Q: What does r2SCAN on r2SCAN+rVV10 geometries give for a C atom (bonded to O and 2 C; one of 2 alike) of intact adsorbed 2,2,6,6-tetramethyl-3,5-heptanedione (enol) on a-Al₂O₃ functionalized with OH at 7.2 groups/nm² (adsorbate coverage of 0.45 per nm²) (remark: one small patch, and a learned potential made the glass; the surface is metastable, as it has a lower form)?
A: The ground-state q_Bader(C) is 0.59 e and the range (max − min) of C 1s shifts over like atoms in the initial-state approximation is 0.10 eV.